Mg monomer at a close-packed step on Pt(100) by transition-state theory on r2SCAN+rVV10 (remark: this method missed its lab check on barriers; the program warned about an electronic state) → k_hop,down per path (T = 25 °C) 0.00099 s⁻¹, k_hop,down per path (T = 100 °C) 1.5 s⁻¹, k_hop,down per path (T = 250 °C) 5900 s⁻¹, k_hop,down per path (T = 400 °C) 590000 s⁻¹
single Ir adatom at a type-A step edge (square microfacet) of Au(111) by transition-state theory on r2SCAN+rVV10 (remark: this method missed its lab check on barriers; the adatom is metastable, as it's lower once it enters or rearranges the surface) → k_hop,down per path (T = 25 °C) 180 s⁻¹, k_hop,down per path (T = 100 °C) 20000 s⁻¹, k_hop,down per path (T = 250 °C) 4.3e+06 s⁻¹, k_hop,down per path (T = 400 °C) 8.4e+07 s⁻¹
one Bi adatom at the triangular-microfaceted B step of the Al(111) surface by transition-state theory on PBEsol with r2SCAN+rVV10's prefactor (remark: the same calculation in r2SCAN+rVV10 missed its lab check on barriers) → k_hop,down per path (T = 25 °C) 290000 s⁻¹, k_hop,down per path (T = 100 °C) 6.2e+06 s⁻¹, k_hop,down per path (T = 250 °C) 2.1e+08 s⁻¹, k_hop,down per path (T = 400 °C) 1.5e+09 s⁻¹
single In adatom at a type-A step edge (square microfacet) of Ag(111) by transition-state theory on RPBE with r2SCAN+rVV10's prefactor (remark: the same calculation in r2SCAN+rVV10 missed its lab check on barriers) → k_hop,down per path (T = 25 °C) 3.7e+08 s⁻¹, k_hop,down per path (T = 100 °C) 1.8e+09 s⁻¹, k_hop,down per path (T = 250 °C) 1.1e+10 s⁻¹, k_hop,down per path (T = 400 °C) 2.9e+10 s⁻¹
single Fe adatom at a type-A step edge (square microfacet) of Hf(0001) by transition-state theory on RPBE with PBEsol's prefactor (remark: the same calculation in r2SCAN+rVV10 missed its lab check on barriers; the program warned about an electronic state; functionals disagree on its spin; the slab's magnetism may be an artefact; the prefactor is assumed, and may be tenfold off) → k_hop,down per path (T = 25 °C) 210000 s⁻¹, k_hop,down per path (T = 100 °C) 6.9e+06 s⁻¹, k_hop,down per path (T = 250 °C) 3.7e+08 s⁻¹, k_hop,down per path (T = 400 °C) 3.4e+09 s⁻¹
In monomer at a close-packed step on Rh(100) by transition-state theory on PBEsol (remark: the same calculation in r2SCAN+rVV10 missed its lab check on barriers) → k_hop,down per path (T = 25 °C) 0.091 s⁻¹, k_hop,down per path (T = 100 °C) 49 s⁻¹, k_hop,down per path (T = 250 °C) 63000 s⁻¹, k_hop,down per path (T = 400 °C) 3.3e+06 s⁻¹